Calculated properties

compound & space group & system & lab value & method & remark & result \\
\hline
wurtzite CdS & P63mc & (10-10) surface, 7.3 Å film & - & revPBE & doubtful: it includes the strain energy of another functional's geometry & E$_{surf}$ 0.32 J/m² \\
Ge$_{2}$NiRu & P2$_{1}$ & (100) surface plane, 14.1 Å thin film & - & PBE & - & work function 4.50 eV \\
STeW & C2/m & freestanding sheet, 1-layer-thick film & - & PBE+D3(BJ) & - & EA 3.43 eV \\
O$_{5}$TiW & Pmn2$_{1}$ & (100) surface plane, 9.5 Å thin film & - & r2SCAN & - & valence band maximum below the vacuum level 6.91 eV \\
NbSTe$_{3}$W & - & freestanding sheet & - & LDA & doubtful: it includes the strain energy of another functional's geometry & E$_{form}$ -0.36 eV/atom \\
Ge$_{3}$Si$_{2}$Sn & P3m1 & neutral Ge-on-Sn antisite (Ge$_{Sn}$), 24-site supercell, all Δμ = 0 relative to the elemental phases & - & LDA & doubtful: it includes the strain energy of another functional's geometry & E$_{f}$ -0.20 eV \\
CdCl$_{2}$ & R$\bar{3}$m & freestanding sheet, 4 ML & - & PBE+D3(BJ) & - & valence band maximum below the vacuum level 7.94 eV \\
HfKO$_{6}$ScSn & Pm & - & - & PBE & - & density ρ 5.579 g/cm3; average nearest-neighbor distance 2.082 Å; unit cell dimension a 5.131 Å; cell parameter along the b axis 3.522 Å; lattice constant c 7.860 Å; conventional-cell β 90.08 degrees \\
Ca2Cl3Br & P-6m2 & (11-20) surface, 7.1 Å film & - & PBE0@PBE & - & valence band maximum below the vacuum level 7.63 eV \\
CoNiSi$_{4}$ & R$\bar{3}$m & (11$\bar{2}$0) surface plane, 7.5 Å thin film & - & LDA & doubtful & electronic density of states near the Fermi level (within about 0.2 eV) 0.407 states/eV per atom \\
Al$_{2}$InP$_{3}$ & Imm2 & (100) surface plane, 8.0 Å thin film & - & PBE & - & E$_{surf}$ 0.75 J/m² \\
rhombohedral InSe & - & - & formation enthalpy -118 kJ/mol (rhombohedral, 298 K) & r²SCAN+D3(BJ) & doubtful: it includes the strain energy of another functional's geometry & E$_{form}$ -0.67 eV/atom \\
beta-MoSi$_{2}$ & P6$_{2}$22 & Sb on the Si site (Sb$_{Si}$), sublattice concentration 1/18 & - & TPSS & doubtful: it includes the strain energy of another functional's geometry & substitutional energy 3.02 eV \\
CGe$_{7}$ & P$\bar{4}$3m & - & - & LAK & - & calculated VBM–CBM gap 0.00 eV \\
CSi$_{5}$ & - & (11$\bar{2}$0) surface slab, approximately 7 Å thick, {110} in cubic notation & - & PBE & - & work function 4.86 eV \\
HgS$_{4}$Zn$_{3}$ & Cm & (010) surface plane, 7.9 Å thin film & - & PBE & - & average nearest-neighbor distance 2.327 Å; vertical distance between the film's topmost and bottommost nuclei 6.525 Å; min. internuclear distance 2.267 Å \\
AgBP$_{2}$S$_{6}$ & C2 & - & - & rVV10 & - & V/N 21.1 A^3/atom \\
CeOPRu & P4/nmm & (100) surface plane, 7.9 Å thin film & - & PBEsol & doubtful & electronic density of states near the Fermi level (within about 0.2 eV) 1.345 states/eV per atom \\
S$_{4}$SnTi & P2/m & - & - & PBE+D3(BJ) & - & E$_{form}$ -0.91 eV/atom \\
GeS$_{4}$Sn & I4$_{1}$/a & freestanding sheet, 2 ML & - & HSE06@PBE & - & EA 4.28 eV \\
CdNaSb & Pnma & (010) surface plane, 11.8 Å thin film & - & r2SCAN & - & EA 3.47 eV \\
Cd$_{2}$MgO$_{6}$Zn$_{3}$ & P31m & (10$\bar{1}$0) surface plane, 15.3 Å thin film & - & r²SCAN+D4 & doubtful: it includes the strain energy of another functional's geometry & E$_{surf}$ 1.06 J/m² \\
fluorite-type PtSn$_{2}$ & - & (111) surface plane, 7.6 Å thin film & - & LDA & - & E$_{surf}$ 0.71 J/m² \\
Hf$_{3}$N$_{4}$Sc & Pm$\bar{3}$m & - & - & PBE & - & E$_{form}$ -1.77 eV/atom \\
As$_{2}$S$_{2}$Te & I4$_{1}$md & - & - & PET-OMat-S+D3(BJ) (machine-learned potential) & - & E$_{form}$ -0.01 eV/atom \\
Hf$_{2}$S$_{6}$Zr & C2/m & freestanding sheet, 1-layer-thick film & - & HSE06@PBE & - & calculated VBM–CBM gap 2.10 eV \\
full-Heusler Co$_{2}$GaMn & - & neutral Co vacancy (V$_{Co}$), 32-atom simulation cell & - & PBEsol & - & mean outward displacement of first-shell atoms from the defect site -0.089 Å; max. displacement of host atoms 0.109 Å \\
CrHTi & Amm2 & (010) surface plane, 8.0 Å thin film & - & PET-OMat-S (machine-learned potential) & - & E$_{surf}$ 1.87 J/m² \\
HfO$_{6}$Sr$_{2}$Ti & I4/m & Pb on the Sr site (Pb$_{Sr}$), sublattice concentration 1/6 & - & LDA & doubtful: it includes the strain energy of another functional's geometry & substitutional energy 4.39 eV \\
KBa2AsBr2 & Amm2 & Lu substituting for Ba, 1 in 8 & - & PBE & - & unit cell dimension a 12.58 Å; cell parameter along the b axis 4.598 Å; lattice constant c 7.963 Å; ⟨d⟩ from the doped site to its 7 NNs 3.385 Å; relative variation of the volume per atom -2.172 % \\
Pb$_{4}$Se$_{3}$Te & Pm$\bar{3}$m & - & - & rev-vdW-DF2 & doubtful: it includes the strain energy of another functional's geometry & mixing energy relative to PbSe and PbTe in the Fm$\bar{3}$m structure 28.61 meV per atom \\
MgTe$_{2}$Zn & P3m1 & neutral Te-on-Zn antisite (Te$_{Zn}$), 36-site supercell, all Δμ = 0 relative to the elemental phases & - & PBE & doubtful: it includes the strain energy of another functional's geometry & E$_{f}$ 2.57 eV \\